First-principles data

1. gas-phase reaction RuClF(CO)3 + HF → RuF2(CO)3 + HCl: ωB97X-D3(BJ) r_H–Cl (new bond in product 2) 1.28 Å, H–Cl Mayer bond order in the second product (new bond) 0.99
2. the transition state of the gas-phase protolysis W(CH3O)Cl5 + CH3OH → W(CH3O)2Cl4 + HCl, singlet path: ωB97X-V d(H–Cl) of the forming bond 1.70 Å, Mayer bond order of the incipient H···Cl bond 0.36
3. gas-phase complex formed between IrCl3 and HN(CH3)2 before protolysis releases HCl and leaves Ir(N(CH3)2)Cl2, triplet multiplicity: ωB97X-D3(BJ) H–Cl distance (bond formed in the reaction) 2.51 Å, Mayer bond order of the H–Cl bond formed in the reaction 0.04
4. transition state for the gas-phase protolysis reaction WO2Cl2 + PH3 → WO2(PH2)Cl + HCl, along the singlet reaction coordinate: ωB97X-D3(BJ) d(H–Cl) of the forming bond 1.47 Å, Mayer bond order of the incipient H···Cl bond 0.57